Crystal, Symmetry, Theory, Electronic contribution to the dielectric constant from r2SCAN
AsIn₄P₃, Amm2, r2SCAN, 10.26
silver tantalum selenide Ag₃TaSe₄, P4̄3m, r2SCAN, 4.97
GeSe₆Si₂, C2/c, r2SCAN, 6.73
magnesium cadmium selenide Mg₂Cd₃Se₅, I4̄m2, r2SCAN, 5.41
rubidium copper sulfide RbCu₃S₂, C2/m, r2SCAN, 7.04
Cd₂OS, Pna2₁, r2SCAN, 5.73
K2CdO2, Pbcn, r2SCAN, 3.34
mercury cadmium telluride HgCd₃Te₄, I4̄2m, r2SCAN, 8.69